VW2Al (Ama2), (011) surface, ending in half a plane of V over VWAl | r2SCAN meta-GGA | work function: 4.13 eV
C14 WBe2 (P63/mmc), (10-11) surface, ending in half a plane of W over 2 Be | r2SCAN meta-GGA | work function: 4.44 eV